Computed values

crystal; symmetry; functional; result
CsRbReS4; P21/m; r2SCAN+rVV10; "magnitude of the Re spin magnetic moment with spin-orbit coupling 0.43 μB; net spin moment with SOC 0.97 μB per formula unit"
CrNiIr2; P4/mmm; DFT (r2SCAN); "magnitude of the Cr spin magnetic moment with spin-orbit coupling 2.45 μB; magnitude of the Ni spin magnetic moment with spin-orbit coupling 0.37 μB; magnitude of the Ir spin magnetic moment with spin-orbit coupling 0.29 μB; net spin moment with SOC 1.58 μB per formula unit"
CuZnCr4Te8; F-43m; r2SCAN+rVV10; "magnitude of the Cr spin magnetic moment with spin-orbit coupling 3.11 μB; net spin moment with SOC 11.72 μB per formula unit"
UNi2Sn; Fm-3m; DFT (r2SCAN); magnitude of the U spin magnetic moment with spin-orbit coupling 1.71 μB
Ca3Fe2W2O12; R3m; r2SCAN+U; magnitude of the Fe spin magnetic moment with spin-orbit coupling 3.97 μB
RbPb2PuCl8; Pmmm; r2SCAN+rVV10; "magnitude of the Pu spin magnetic moment with spin-orbit coupling 4.61 μB; net spin moment with SOC 4.85 μB per formula unit"
Bi2CuIrO6; P-1; r2SCAN+U; "magnitude of the Cu spin magnetic moment with spin-orbit coupling 0.54 μB; net spin moment with SOC 0.11 μB per formula unit"
K4Os2O9; C2; DFT (r2SCAN); magnitude of the Os spin magnetic moment with spin-orbit coupling 0.33 μB